DFT results

- NbAu4 in I4/m, -2.4% uniaxial strain along [001], other dimensions held: vdW-DF-cx calculated band gap 0.0 eV
- Sr5ZnO6 in C2/m: r2SCAN mean atomic volume 16 Å^3/atom